With r2SCAN, we obtain for NiIrTe6 in R-3, no. 148 an electrons per atom (filled shells, Te 5p) of 4.1 and a band centre from the Fermi level (filled shells, Te 5p) of -3.52 eV.
Calculations on Ni2TeSe in Cm with r2SCAN yield an electrons per atom (filled shells, Ni 3d) of 8.8, a band centre from the Fermi level (filled shells, Ni 3d) of -2.01 eV, an electrons per atom (filled shells, Te 5s) of 1.8, a band centre from the Fermi level (filled shells, Te 5s) of -11.99 eV, an electrons per atom (filled shells, Te 5p) of 4.2 and a band centre from the Fermi level (filled shells, Te 5p) of -3.75 eV.
With r2SCAN+U+rVV10, we obtain for K3LiMn2Br9 in P-3m1, no. 164 an electrons per atom (filled shells, K 3p) of 6.0, a band centre from the Fermi level (filled shells, K 3p) of -12.85 eV, an electrons per atom (filled shells, Mn 3d) of 5.2, a band centre from the Fermi level (filled shells, Mn 3d) of -3.90 eV, an electrons per atom (filled shells, Br 4p) of 5.6 and a band centre from the Fermi level (filled shells, Br 4p) of -1.99 eV.
Calculations on In3Ga8Sn3 in Immm, no. 71 with r2SCAN yield an electrons per atom (filled shells, In 5s) of 1.4, a band centre from the Fermi level (filled shells, In 5s) of -4.08 eV, an electrons per atom (filled shells, In 5p) of 1.4, a band centre from the Fermi level (filled shells, In 5p) of -3.99 eV, an electrons per atom (filled shells, Ga 4s) of 1.2 and a band centre from the Fermi level (filled shells, Ga 4s) of -5.87 eV.
Calculations on Ti3SiCN in P-3m1, no. 164 with r2SCAN yield an electrons per atom (filled shells, N 2p) of 4.2 and a band centre from the Fermi level (filled shells, N 2p) of -5.51 eV.
With r2SCAN, we obtain for Zr3Ir2PdAl3 in P-62m an electrons per atom (filled shells, Al 3p) of 2.3 and a band centre from the Fermi level (filled shells, Al 3p) of -3.08 eV.
Calculations on Zr2TaAlB8 in P6/mmm, no. 191 with r2SCAN yield an electrons per atom (filled shells, B 2p) of 2.6 and a band centre from the Fermi level (filled shells, B 2p) of -5.61 eV.
Calculations on Na4P3 in Cmcm, no. 63 with r2SCAN yield an electrons per atom (filled shells, P 3p) of 4.1 and a band centre from the Fermi level (filled shells, P 3p) of -2.71 eV.